Within PBEsol, Ba3Sc2ZrO9 (space group P-3m1) (+4.5% biaxial strain in the (11-20) plane) (remark: without LO-TO splitting) is found to have a highest optical phonon frequency at Γ of 665 1/cm.
ordered Sr₂BO₃Br₀.₅Cl₀.₅ (space group P3m1, trigonal) (at the lattice parameters of Ba₄B₂O₆BrCl) was studied in DD-r2SCANH, where its calculated min. direct gap equals 6.499 eV.
CaTl2SnSe4 (space group I-42m) was studied in PBE0-1/3 (remark: without LO-TO splitting), where its highest optical phonon frequency at Γ equals 248 1/cm.
Within PBEsol, Rb2KIrO6 (space group Fm-3m) (remark: doubtful) is found to have a hole effective mass (harmonic mean over directions) of 3.986 mₑ.